Computed values

We ran LAK on r2SCAN geometries on a Ga atom (bonded to 4 O at 1.83 to 1.86 Å) in amorphous InGaZnO₄ cooled from the melt at 270 K/ps (quenched sample no. 1, free of defects) (remark: such values missed their lab check; a learned potential made the glass) and found that its ⁷¹Ga NMR quadrupolar coupling parameter C_Q is 15.8 MHz.

We ran transition-state theory on rev-vdW-DF2//r2SCAN+rVV10 on the reaction O-H* + HfCp2Cl2 → O-Hf(C5H5)Cl2* + CpH (HfCp2Cl2 = dichlorobis(cyclopentadienyl)hafnium) at a full inhibitor layer of acetic acid (bound by AcOH + OH* → C2H3O2* + H2O; 3.4 per nm²) on amorphous SiO₂ with 4.1 OH/nm² (1.45 nm² supercell, gas pressure 10 Pa) (remark: not checked against measurements; a spectator ligand has slipped on or left its metal; one patch of a glass that a learned potential made; the slab has a lower form; with estimated vibrations) and found that its log10(k/s⁻¹) from the adsorbed state at 250 °C is -21.1.